Calculated properties

[G₀W₀@PBEsol] Ti5Sn3 (P63/mcm), start: PBEsol: PBEsol+G0W0 quasiparticle lifetime of electrons 2 eV above the Fermi level = 2.59 fs, electron inelastic mean free path at 2 eV (G0W0 on top of PBEsol) = 0.3 nm, hole lifetime at 2 eV (G0W0 on PBEsol) = 4.2 fs, hole inelastic mean free path at 2 eV (G0W0 on top of PBEsol) = 0.9 nm, electron inelastic mean free path at 5 eV (G0W0 on top of PBEsol) = 0.4 nm
[strained cells' stresses (r2SCAN)] In2ZnCu2S5 (Cm): longitudinal modulus C_L as entered in AMSET = 112 GPa
[full matrix elements in PBEsol, on HSE06's bands] AgCd2InS4 (I-42m): electron mobility μ_e (full matrix elements) = 530 cm²/(V s)
[r²SCAN] W7Ta (Im-3m): formation energy from the elements = -0.06 eV atom⁻¹